Calculated properties

[r2SCAN+rVV10] amorphous SiO2 with a methylated surface, used as a model of SiOCH, having 2.8 Si-CH3 and 1.4 OH per square nanometer, reaction O-[C3H9Si]* + Ru(acac)3 → O-Ru(acac)2* + [C3H9Si]acac (Ru(acac)3 = tris(acetylacetonato)ruthenium) at a full inhibitor layer of (dimethylamino)trimethylsilane (bound by SiMe3(NMe2) + H* → SiC3H9* + C2H7N; 0.7 per nm²), supercell area of 1.45 nm² (remark: not checked against measurements; a higher saddle may lie on the way; crowded by its periodic images; from a constrained structure, not a true saddle; one patch of a glass that a learned potential made; the slab may have a lower form): activation barrier (from the adsorbed state) = 2.78 eV
[HSE06-D3(BJ)//r2SCAN+rVV10] Si(110) surface with all other surface sites capped by H, reaction SbH3(g) → SbH2* + H* (dissociative adsorption) at two bonded surface atoms (bare Si and bare Si), surface supercell of 1.25 nm² (remark: r2SCAN+rVV10 missed its lab check on barriers): activation barrier (from the adsorbed state) = 0.16 eV, transition-state energy (relative to the separated reactants) = -0.52 eV, reverse barrier = 2.40 eV
[HSE06-D3(BJ)//r2SCAN+rVV10] amorphous HfO2 with 6.7 OH per nm², reaction FC6H4NH2 → FC6H4NH2* (which only swaps a proton with the surface), 1.19 nm² cell (remark: r2SCAN+rVV10 missed its lab check on barriers; a lower path may exist; one patch of a glass that a learned potential made; the saddle may be that of another motion; the step only swaps a proton, and leaves the molecule whole): activation barrier (from the adsorbed state) = 1.18 eV, transition-state energy (relative to the separated reactants) = -0.36 eV
[rev-vdW-DF2//r2SCAN+rVV10] β-Si3N4(0001) with 6.0 OH and 6.0 NH per nm², etch step (*N)2SiF2 + HF(g) + NH3(g) → (*N)SiF3 + *NH + NH3(g) (HF breaking the Si-N back bond, with NH3 as the proton's relay; once the site has reacted with 1 HF; the site also has a dative bond to *NH2), 1.50 nm² cell (remark: r2SCAN+rVV10 missed its lab check on barriers; a higher saddle may lie on the way; a lower adsorbed state, with the proton already passed, may exist; a lower path may exist; a proton is already shared or passed in the adsorbed state; the saddle covers only a later part of the step; the surface is metastable, as it has a lower form): activation barrier (from the adsorbed state) = 1.67 eV
[HSE06-D3(BJ)//r2SCAN+rVV10 with a CCSD(T) cluster correction] hydrogen-covered Si(001)-(2×1) surface, apart from the reaction site, with one germanium atom in the nearest equivalent top-layer site that has no bond to the reaction site, reaction Si2H6(g) → SiH3* + SiH3* (dissociative adsorption) at the two atoms of one dimer (bare Si and bare Si), surface supercell of 2.36 nm² (remark: r2SCAN+rVV10 missed its lab check on barriers): activation barrier (from the adsorbed state) = 0.45 eV, transition-state energy (relative to the separated reactants) = 0.03 eV, reverse barrier = 2.79 eV, overall barrier (largest rise from any state to a later one) = 0.45 eV
[RPBE//r2SCAN+rVV10] otherwise clean Si(001)-2x1, the first atom's dimer partner being one Sn atom, reaction H* + H* → H2(g) (recombinative desorption) at neighbouring atoms of two dimers in one row (Si-H and Si-H), surface supercell of 2.36 nm² (remark: r2SCAN+rVV10 missed its lab check on barriers): activation barrier = 1.89 eV, reverse barrier (from the adsorbed products) = 0.39 eV
[r2SCAN+rVV10] clean α-Al2O3(1-102) surface, etch step HBr(g) → Br (on 1 Al) + H (on 1 O) (HBr splitting its H-Br bond, starting over Al and O), in-plane cell area of 1.22 nm² (remark: not checked against measurements; no saddle was found): activation barrier (from the start of the path) = 0.00 eV
[rev-vdW-DF2//r2SCAN+rVV10] clean (100) surface of TiN, reaction Ru(chd)(CO)3 → Ru(chd)(CO)2* + CO* (Ru(chd)(CO)3 = tricarbonyl(1,3-cyclohexadiene)ruthenium) at a full inhibitor layer of butanal (bound by butanal → C4H7O* + ½ H2; 5.6 per nm²), supercell area of 1.78 nm² (remark: not checked against measurements; a structure isn't fully relaxed; from a constrained structure, not a true saddle; its electronic state is in doubt): activation barrier (from the adsorbed state) = 5.64 eV
[r2SCAN+rVV10] clean C54-TiSi2(001), reaction BuPO3H2 → C4H10O3P* + H* (by C-H scission; BuPO3H2 = butylphosphonic acid), supercell area of 1.57 nm² (remark: this method missed its lab check on barriers; other bonds change too; the slab has a lower form): activation barrier (from the adsorbed state) = 1.33 eV, transition-state energy (relative to the separated reactants) = -1.10 eV